[r²SCAN] BaSrZr2O6 (I-42m): unit-cell edge length a = 5.850 Å, cell parameter along the c axis = 8.408 Å
[PET-MAD-S 1.6 (machine-learned potential)] wurtzite aluminum arsenide (No. 186), (11-20) slab, d_slab = 12.0 Å: surface energy σ = 0.77 J/m^2
[PBEsol] Heusler LiAg2In (No. 225), substitutional Sn on the Li site (Sn_Li), 1-in-8 replacement: unit-cell edge length a = 6.532 Å, ⟨d_NN⟩ (dopant site, 8-fold coordination) = 2.891 Å, per-atom volume change ΔV/V_0 = 2.572 %
[MEAM (force field)] MnCo3 (No. 221): cell volume per atom = 11.2 Å³/atom
[PBEsol] CdGeCl6, 2D sheet: theoretical E_gap = 2.66 eV
[PBEsol] CaBGeP (No. 129), (100) slab, d_slab = 4.0 Å (remark: doubtful): D(E) averaged from about 0.2 eV below to about 0.2 eV above E_F = 0.255 states/eV per atom
[PBE] Ta2NbC3 (No. 71): unit-cell edge length a = 3.168 Å, lattice constant b = 4.480 Å, cell parameter along the c axis = 9.506 Å, ρ_calc = 12.08 g/cm³, mean distance to the closest neighbouring atom = 2.234 Å, shortest interatomic distance = 2.231 Å
[r²SCAN] ordered In0.5Ga0.5P0.5Sb0.5 (No. 26): cell volume per atom = 27.1 Å³/atom
[PBEsol] fcc indium, (001) slab, d_slab = 16.8 Å: workfunction = 3.91 eV [observed: In (I4/mmm): work function 4.09 eV (polycrystal, photoelectric effect)]
[LDA] B2NP (No. 156), (11-20) slab, d_slab = 4.3 Å (remark: doubtful: the gap is so narrow that the bands may be crossed or inverted): theoretical E_gap = 0.10 eV
[PBEsol] TiHfCN (P4/mmm): unit-cell edge length a = 3.152 Å, cell parameter along the c axis = 4.369 Å, ρ_calc = 9.657 g/cm³, mean distance to the closest neighbouring atom = 2.184 Å, shortest interatomic distance = 2.184 Å
[optB88-vdW] 4H(b)-tantalum diselenide: D(E) averaged from about 0.4 eV below to about 0.4 eV above E_F = 0.553 states/eV per atom